First-principles data

* β-ZrF4(100) with one added ZrF4 unit, reaction Zr* + 4 F* + 2 HCl(g) → ZrF2Cl2(g) + 2 HF(g) at the added Zr atom (originally bonded to 6 F), 1.54 nm² cell: RPBE//r2SCAN+rVV10 (remark: r2SCAN+rVV10 missed its lab check on which materials etch) total reaction energy per atom removed 0.27 eV
* baddeleyite (ZrO₂), V_Zr-Hᵢ complex, charge -3, atom: O with 3 Zr at 2.04 to 2.17 Å, 2.4 Å from the defect: r2SCAN ΔSCF (remark: such values missed their lab check) O 1s binding energy shift with respect to the corresponding site in the pristine bulk -1.21 eV, O 1s core-level binding energy shift relative to the average over O sites in the perfect crystal -0.98 eV, initial-state O 1s binding-energy shift with respect to the corresponding site in the pristine crystal -1.17 eV, screening contribution to the O 1s binding-energy shift with respect to the corresponding site in the pristine crystal -0.04 eV
* adsorbed CH₂CHCH₂O on Rh(111) with preadsorbed CO at 5.7 per nm², supercell area of 1.57 nm²: optB88-vdW//rev-vdW-DF2 (remark: the same calculation in rev-vdW-DF2 missed its lab check on clean surfaces; the clean surface's cell may differ in width) E_ads − E_ads(clean surface), positive if weaker -0.30 eV
* amorphous In-Ga-Zn-O (In:Ga:Zn = 3:1:1), In atom (bonded to 5 O; 3.61 Å from the defect) at an O vacancy holding one H (charge +1; as H on metal; the missing O was bonded to 2 In, 1 Ga and 1 Zn; nearest metals Ga at 1.9 Å, In at 2.4 Å, In at 2.5 Å, Zn at 2.6 Å and In at 3.4 Å): LAK on r2SCAN geometries (remark: such values missed their lab check, which had only other elements; a learned potential made the glass) C_Q(¹¹⁵In) 154 MHz
* the gas-phase reaction Cu(nacnac) → Cu + nacnac, nacnac: N,N'-dimethyl-2,4-pentanediiminato: PBE0-D3(BJ) (remark: not checked against measurements) reaction enthalpy for bond cleavage at 298 K 332.4 kJ mol⁻¹, reaction entropy at 298 K and 1 bar 163 J/(mol K)
* gaseous Te(vinyl)Cl, name: chloro(vinyl)tellurium: ωB97M-V//ωB97X-D3(BJ) Te 5p character of the added electron's orbital in the geometry-optimised anion 68 %, Cl 3p character of the added electron's orbital in the geometry-optimised anion 27 %, excess-electron orbital RMS radius (optimised anion) 2.1 angstrom
* the gas-phase reaction Zr(OEt)4 + H2O → Zr(OH)(OEt)3 + EtOH: transition-state theory on CCSD(T)//PBE0-D3(BJ) (remark: not checked against measurements; the saddle lies below the separated products; the reactants first form a complex; the barrier from the reactants' complex may be much higher) base-10 logarithm of the per-molecule reaction rate in s⁻¹ at 200 °C and p(co-reactant) = 100 Pa 2.5, base-10 logarithm of the per-molecule reaction rate in s⁻¹ at 300 °C and p(co-reactant) = 100 Pa 2.4, base-10 logarithm of the per-molecule reaction rate in s⁻¹ at 400 °C and p(co-reactant) = 100 Pa 2.4
* lithium barium magnesium silicide (Li₂BaMg₂Si₂) in R3̄m, structure optimized with r2SCAN: DFT-r2SCAN (remark: its Fermi surface is small, so slight doping could change this greatly; it has a gap, or nearly one, in some functional, so may be no metal) ⟨vF⟩ 2.74 ×10⁵ m/s
* reaction between H₂O₂ and Ga(OH)₂(OGaF(OH)(H₂O))(H₂O) in water yielding GaF(OH)(OOH)(H₂O) and Ga(OH)₃(H₂O), purely implicit solvation in pure water, undissociated molecules at 1 M: DLPNO-CCSD(T)/CBS//B3LYP-D4 plus ωB97M-V/SMD solvation (remark: checked against only a few measurements) G(products) − G(reactants) at 25 °C 43.6 kJ mol⁻¹
* bare Ru(0001), band of the antisymmetric B-Cl stretch of Cl bonded to B and Ru (mixed with the Ru-B stretch of B bonded to two Cl and three Ru; one mode per cell) at the reacting site after the step BCl3 → BCl2* + Cl*, 1.0 nm² cell: DFT-PBEsol (remark: not checked against measurements; the product may have lower forms) surface-normal component of the infrared intensity per cell 0.0 km/mol
* C dangling bond on a top-layer C_Si antisite back-bonded to three C atoms near the polar-face SiO₂/4H-SiC interface (model 4), 0.9 Å into the 4H-SiC from interface 1, the Si face, (0001), of 4H-SiC against SiO2, total charge 0, reaction: C-H + H2O → C-OH + H2: HISS + transition-state theory with a kT/h prefactor (remark: one path at one site in one model; not checked against measurements) common logarithm of the forward rate coefficient in s⁻¹, with zero-point correction, at 125 °C -50.1, common logarithm of the forward rate coefficient in s⁻¹, with zero-point correction, at 400 °C -24.1
* electron-induced dipolar dissociation of gaseous RhO(OH) into RhO⁺ and OH⁻: B2GP-PLYP-D3(BJ)//ωB97X-D3(BJ) (remark: not checked against measurements) thermochemical onset at 0 K 10.00 eV
* Ge(111), with one Cl on each top Ge atom, etch step (*Ge)3GeCl + Cl(g) → (*Ge)2GeCl2 + *Ge• (Cl• breaking the Ge-Ge back bond), 1.25 nm² cell: HSE06-D3(BJ)//r2SCAN+rVV10 (remark: this method missed its lab check on barriers; a barrierless path may exist; a lower path may exist; its electronic state is in doubt; semilocal DFT tends to lower or remove radicals' barriers; the saddle may be that of another motion) barrier height above an intermediate 1.01 eV, reverse activation energy from an intermediate 0.69 eV, maximum energy climb along the reaction path, from any state to a later one 1.01 eV
* CH₃CCH on the (0001) surface of cobalt: rev-vdW-DF2 change in zero-point vibrational energy (ZPVE) upon adsorption 0.03 eV, net Bader charge of the adsorbate -0.68 e, work function change upon adsorption at one adsorbate per 0.85 nm² -0.67 eV, maximum harmonic vibrational wavenumber of the adsorbate 2993 cm-1
* Cl on O's site in amorphous In-Ga-Zn oxide (In:Ga:Zn = 5:1:6), at an O site originally bonded to Zn at 1.90 Å, Zn at 1.93 Å, In at 2.09 Å: HISS (remark: a learned potential made the glass; not checked against measurements; one site in one model; the ion has left its site, so it's more like an interstitial near a neutral vacancy; includes a lasting rearrangement of the glass) transition level ε(+1/−1) measured down from the CBM -0.93 eV
* the gas-phase dissociation ZnMe(CH2tBu) → Zn(CH2tBu) + CH3: B2GP-PLYP-D3(BJ)//ωB97X-D3(BJ) (remark: not checked against measurements) BDE at 0 K 3.03 eV
* Si2H6 adsorbed on α-quartz SiO2(0001) with 9.7 geminal silanols per nm², coverage 0.70 per nm², intact: HSE06-D3//r2SCAN+rVV10 (remark: the same calculation in r2SCAN+rVV10 missed its lab check) adsorption energy, negative when adsorption is favourable -0.36 eV
* surface reaction Al(CH₃)₃Cl* + TaCl₄* ⟶ Al(CH₃)₂Cl* + Ta(CH₃)Cl₄* on the Al-terminated Al₃Ta(110) slab: r2SCAN+rVV10//rev-vdW-DF2 (remark: this method puts whole depositions too far uphill; the program warned about an electronic state) ΔE_rxn (species adsorbed separately) -0.04 eV
* wurtzite ZnO in P6₃mc, point defect C_O, charge-neutral, N↑ − N↓ = 2: DFT-r2SCAN off-center displacement of C 0.02 angstrom
* water attack on SiF₃-H with Si–H bond rupture in aqueous media, extra explicit H2O: 3, medium: pure water, mechanism: associative: ωB97M-V/SMD//B3LYP-D4 (remark: this method missed its lab check) ΔG of the reactant complex vs. separated reactants (25 °C) 24.3 kJ mol⁻¹, free energy of intermediate 1 (adduct) at 25 °C with respect to the separated reactants 7.8 kJ mol⁻¹, G_rel of intermediate 2 (adduct, 25 °C, reference: reactants at infinite separation) 10.1 kJ mol⁻¹, Gibbs energy of the third transition state relative to the separated reactants (Si-H breaks and 2 H transfers, 25 °C) 64.2 kJ/mol, Gibbs free energy of the product complex relative to the separated reactants at 25 °C -68.5 kJ mol⁻¹
* bare Cu(111), surface Cu atom (bonded to 9 Cu, and to F of the adsorbate; level with the adsorbate-free surface's top heavy atom; one of 4 alike) beside reacted F2 (split into 2 × F (on Cu)), coverage 1.14 per nm²: PBEsol ΔSCF on r2SCAN+rVV10 geometries (remark: its lab check passed, but had no case like this; other products may be lower) Cu 2p3/2 BE (vs. EF, one-point calibration to experiment) 932.35 eV, Cu 2p3/2 binding energy shift relative to the substrate peak -0.46 eV
* scission of the Si-N bond of Si(NH₂)₂(OH)-N(SiH₃)₂ (a Si3N4 model cluster) by OH⁻ in aqueous solution, plus 3 explicit H2O, etchant conc. 1 M, proceeding associatively: LC-ωPBE-D3(BJ)/SMD//B3LYP-D4 (remark: this method missed its lab check; the change with temperature is unreliable; ωB97M-V's Si-N barriers are far below those from measured etch rates) log10 of the Eyring rate constant per bond (s⁻¹) at 80 °C and 1 M etchant 2.7
* reaction HI* → H* + I* on Al/Ni-terminated NiAl(110) precovered with 4.3 I per nm², supercell area of 0.94 nm²: rev-vdW-DF2 stretched I-H bond length in the TS geometry (bond breaking) 1.95 angstrom, ν‡ (magnitude of the imaginary frequency, fixed slab) 7 cm-1, net Bader charge on the adsorbate in the activated complex -0.33 e, ZPE(TS) − ZPE(reactant state) -0.06 eV
* Re on Ti(0001) in pseudomorphic registry, 3 monolayers: r2SCAN+rVV10 (remark: the slab's magnetism may be an artefact) surface work function 4.93 eV, shortest distance between the first layer and substrate Ti atoms 2.56 angstrom, layer-resolved Hirshfeld spin moment per atom of the top layer, absolute value 0.00 μB, εd − EF (top layer) -0.51 eV
* the transition state of the gas-phase reaction HfCp2Cl2 + Si(OH)(CH3)(OSiH3)2 → Hf(OSi(CH3)(OSiH3)2)Cp2Cl + HCl, singlet path; second reactant: a molecular model of a silanol beside a methyl; surface modeled: a low-k organosilicate: ωB97X-D3(BJ) breaking hafnium–chlorine bond distance 3.38 angstrom, Mayer bond order of the scissile hafnium–chlorine bond 0.37, breaking hydrogen–oxygen bond distance 1.11 angstrom, Mayer bond order of the scissile hydrogen–oxygen bond 0.52, length of the forming Hf–O bond 2.14 angstrom, Mayer bond order of the incipient Hf···O bond 0.58
* barium germanide (Ba₃Ge₅) in Cmcm, structure optimized with r2SCAN, axes chosen so that c > a > b: DFT-r2SCAN specific Sharvin conductance, (001) plane 0.214 ×10¹⁵ S/m², specific Sharvin conductance, (100) plane 0.185 ×10¹⁵ S/m², specific Sharvin conductance, (010) plane 0.183 ×10¹⁵ S/m², specific Sharvin conductance, (110) plane 0.199 ×10¹⁵ S/m², specific Sharvin conductance, (101) plane 0.210 ×10¹⁵ S/m², specific Sharvin conductance, (011) plane 0.209 ×10¹⁵ S/m²
* isolated neutral Mn–Mo diatomic system, most stable electronic state found within the spin-unrestricted approach: scalar-relativistic r2SCAN (remark: spin-contaminated, so the true ground state's may differ) 2M_S at R = 2.2 Å 1
* the aqueous cleavage of the Si-N bond of Si(NHSiH3)2(OH)-NHSiH3 (a cluster model of silicon nitride) by H2F3⁻, 3 further explicit waters, etchant at 1 mol/L, associative path: r2SCAN-D4/SMD//B3LYP-D4 (remark: this method missed its lab check; in ωB97M-V/SMD it lies below a neighboring minimum, so is no barrier from that side) relative free energy of TS2 at 25 °C (Si-N cleavage, separated reactants taken as zero) 1.1 kJ mol⁻¹
* adsorbate-free Ru(0001) paired with hydroxylated monoclinic-phase ZrO₂(1̄11) bearing 4.5 bridging OH per square nanometre, initial uptake of bis(2,4-dimethylpentadienyl)ruthenium with no inhibitor, precursor partial pressure 10 Pa: transition-state theory on r2SCAN+rVV10 (no better than guessing on published processes) (remark: this method missed its lab check on sticking probabilities; first steps on ideal surfaces, not a film's selectivity; this approach missed its lab check on selectivity; uptake on Ru(0001) may be too high; uptake on ZrO2 may be too high) log10 of the ratio of the uptake rate on Ru(0001) to that on ZrO₂ at 150 °C 9.6, log10 of the ratio of the uptake rate on Ru(0001) to that on ZrO₂ at 250 °C 8.8, log10 of the ratio of the uptake rate on Ru(0001) to that on ZrO₂ at 350 °C 8.2
* slab model of the orthorhombic Pca21 HfO₂ (011) surface (free-standing, 8 cation layers), top and bottom surfaces each with 3 adsorbed H₂O per 37 Å² cell, polar direction c: r2SCAN+rVV10 (remark: not checked against measurements; sensitive to the arrangement of H; the k-mesh can miss a band edge) ionization energy at the positive polar face 4.46 eV, IP (P⁻ surface) 6.97 eV, P+ surface electron affinity 1.36 eV, electron affinity of the negative polar surface 3.87 eV, computed electronic band gap (counting any surface states) 3.10 eV
* the gas-phase dissociative electron attachment e⁻ + MoO2(OMe)2 → MoO(OMe)2⁻ + O: PBE0-D3(BJ)//ωB97X-D3(BJ) (remark: not checked against measurements) thermochemical onset at 0 K 5.49 eV
* Si₃N₄, N primary knock-on atom (PKA), β-phase Si₃N₄, 20.6 eV primary knock-on atom from a site off the C3 axes, 3-fold coordinated by Si, 182-atom simulation cell at 0 K, launched in the [0.1 -0.05 -0.05 1] direction, 38° from head-on with a bonded neighbour, aimed to miss the Si atom 1.4 Å ahead by 1.1 Å, one run: r2SCAN molecular dynamics distance between the recoiling atom and its original site 292.77 fs into the recoil 3.65 angstrom